Calculated properties

Q: What does r2SCAN meta-GGA give for orthorhombic FePW (Pnma)?
A: The particle elongation (Gibbs–Wulff construction) is 1.13, the flatness of the equilibrium crystal shape is 1.02, the relative area of the most exposed facet family in the Wulff construction is 73 %, the weighted surface energy γ̄ (Wulff shape) is 1.759 J/m^2, the E_form (5 nm NP) is -0.107 eV atom⁻¹ and the Wadell sphericity of the Wulff polyhedron is 0.89.

Task: estimate the r²SCAN+rVV10 result for the (331) surface of zinc-blende InP (F-43m) (remark: may be polar).
Answer: γ_surf 1.11 J/m^2
In experiments on InP (F-43m), the surface energy is 0.86 J/m² (single crystal, (110) face, indentation bend fracture).

Task: estimate the r²SCAN+rVV10 result for In31OsTe16S32 (Cm).
Answer: K_0 20 GPa

Task: estimate the DFT (PBEsol) result for tetragonal BaNbO6SrZr (P4mm).
Answer: K_0 173 GPa

Q: What does r2SCAN meta-GGA give for LuPa2O6 (Immm)?
A: The calculated band-gap energy is 0.00 eV.

Q: What does the study of doping limits (r²SCAN+rVV10, against HSE06's band edges) give for rhombohedral As4HgIn4Se (R3m)?
A: The n-type Fermi-level limit below E_C is -0.65 eV and the E_F − E_V at the p-type doping limit is 0.71 eV.

Task: estimate the G0W0@r²SCAN (with r²SCAN's spin-orbit coupling added) result for cubic Ca2GeO4 (Fd-3m).
Answer: calculated minimum direct band gap (G0W0+SOC) 5.25 eV and calculated difference between the direct and fundamental band gaps (G0W0+SOC) 0.01 eV

Q: What does r2SCAN meta-GGA give for tetragonal CuNiTi (I4mm)?
A: The volumetric mass density is 7.46 g cm⁻³, the ΔE vs. competing phases is -23 meV atom⁻¹, the cohesive energy E_c is 4.72 eV atom⁻¹ and the density of states at the Fermi level is 0.43 per eV per atom.

Task: estimate the r2SCAN meta-GGA result for tetragonal O4VZn2(001) (P4122) (remark: on (001), next to O and Zn).
Answer: energy barrier for dissociating gaseous H2 on the surface (r²SCAN) 0.362 eV, kinetic barrier to dissociation of surface-bound H2 with the r2SCAN meta-GGA 0.49 eV and r2SCAN saddle-point energy for H2 dissociation 0.36 eV

Task: estimate the band alignment in G0W0 (on r²SCAN's bands) result for the (001) surface of cotunnite (PbCl2) (Pnma).
Answer: G₀W₀ ionization energy (IE) of the lowest-energy facet 8.19 eV and electron affinity χ at the G_0W_0 level 2.54 eV

Task: estimate the r2SCAN meta-GGA result for monoclinic Ba5CaO96Ta36 (C2).
Answer: volume 13.1 Å³/atom

Task: estimate the r2SCAN meta-GGA result for orthorhombic MgO3Si (Pbca).
Answer: volumetric mass density 3.21 g cm⁻³, ΔE vs. competing phases -6 meV atom⁻¹ and cohesive energy E_c 6.05 eV atom⁻¹
In the lab, it shows a density of 3.19 g/cm³ (enstatite, initial density before shock).